ThAu2 in P6/mmm, (10-10) surface, ending in Au over Th by DFT-r2SCAN => surface relaxation Δz of the outer Au atoms (relative to the slab center, outward positive) -0.01 angstrom
orthorhombic Co<sub>3</sub>La<sub>2</sub> in Cmce, (001)-oriented surface, terminated by a half-occupied layer of Co, with La beneath by DFT-r2SCAN => surface relaxation Δz of the outer Co atoms (relative to the slab center, outward positive) -0.94 angstrom
tetragonal InAg<sub>2</sub>BS<sub>4</sub> in I-4, (101)-oriented surface, Ag-terminated, with S beneath, from the bulk band edges by DFT-HSE06 => E<sub>vac</sub> − E<sub>CBM</sub> 3.92 eV
Pb9O4Br10 in P4/n, (110) surface, ending in half a plane of Br over Br and Pb, from the bulk band edges by r2SCAN+rVV10 => E<sub>vac</sub> − E<sub>CBM</sub> 3.50 eV
Ba2MgSi2O7 in P-421m, O vacancy, site 4e at 0.36 0.86 0.75 by r2SCAN with HSE06 band edges (remark: further charges may be stable; From another starting structure this defect rearranged the whole cell, so a lower form exists, its energies are upper limits, and its levels may be wrong) => PL FWHM (300 K, hole capture, initial charge 0) 0.75 eV
tetragonal In<sub>4</sub>Sr in I4/mmm, (001)-oriented surface, Sr-terminated, with In beneath by DFT-r2SCAN => workfunction 2.56 eV
tetragonal Al<sub>3</sub>Y<sub>5</sub>C<sub>4</sub> in P4/mbm, (110)-oriented surface, terminated by a half-occupied layer of Al, with Al beneath by DFT-r2SCAN => workfunction 3.59 eV
monoclinic pentacene in P2<sub>1</sub>, substitutional B on the C site (BC), crystallographic site 2a located at 0.18, 0.66, 0.23 by r2SCAN+rVV10 with HSE06 band edges => acceptor ionization energy (0/1-) 1.12 eV, (0/1-) level's depth below the conduction band minimum 1.84 eV
chalcopyrite copper aluminum ditelluride, substitutional Si on the Al site (SiAl) by DFT-HSE06 => (1+/0) level relative to the valence band maximum 1.24 eV, donor ionization energy (1+/0) 1.02 eV, acceptor ionization energy (0/1-) 1.30 eV, (0/1-) level's depth below the conduction band minimum 0.97 eV
zinc-blende ZnTe, interstitial vanadium diffusion, charge state 0, unpaired electrons: 3 by DFT-HSE06 (remark: The search reached its limit of time before it had tried every likely hop, so a lower path is likelier than usual; In r2SCAN, at the highest saddle, a mostly filled level lies 0.31 eV above the host's conduction edge, so with that method's gap the defect may not hold this charge there; If the spin changes on the way, to 5 unpaired electrons, the barrier in r2SCAN could be as low as 0.73 eV; If the spin changes on the way, to 5 unpaired electrons, the barrier in HSE06 could be as low as 0.82 eV) => migration barrier in all three dimensions 0.97 eV
rhombohedral VCu<sub>3</sub>Te<sub>3</sub>Se in R3m, (0001)-oriented surface, V-terminated, with 3 Te beneath by DFT-r2SCAN => workfunction 4.40 eV
monoclinic RhScO<sub>3</sub> in P2<sub>1</sub>/c, (010)-oriented surface, terminated by a half-occupied layer of O, with Sc<sub>2</sub>O<sub>2</sub> beneath by DFT-r2SCAN => workfunction 4.83 eV
HfSnS3 in Pnma by r2SCAN+rVV10 => nearest-neighbour Hf–S distance 2.51 angstrom, nearest-neighbour Sn–S distance 2.60 angstrom
orthorhombic HfZnSr<sub>2</sub>S<sub>5</sub> in Cmc2<sub>1</sub>, (100)-oriented surface, terminated by a half-occupied layer of HfZnSr2S5, with HfZnSr2S5 beneath, from the bulk band edges by DFT-r2SCAN => E<sub>vac</sub> − E<sub>CBM</sub> 3.79 eV
příbramite (copper antimony diselenide) in Pnma, vacancy on the Sb sublattice (VSb) by DFT-HSE06 (remark: further charges may be stable) => (1+/3-) level relative to the valence band maximum 0.28 eV, (1+/3-) level's depth below the conduction band minimum 0.93 eV
rhombohedral MgCr<sub>3</sub>S<sub>6</sub>O<sub>24</sub> in R3, (10-11)-oriented surface, S-terminated, with 2 O beneath and, on the other side, O-terminated, with Cr beneath by DFT-r2SCAN => mean surface excess energy per unit area 0.80 J/m2, average of the principal surface stresses (mean of both faces, tension positive) 0.4 N/m